At the r2SCAN level, the Cl_{C}-C_{i} associate in 4H-SiC (on the hexagonal site of C, net spin 1 μB at charge 0 and 0 μB at charge -1) (remark: it has rearranged away from the named sites; this method missed its lab check) shows an ε(0/-1) − Ev of 2.47 eV and an Ec − ε(0/-1) of 0.13 eV.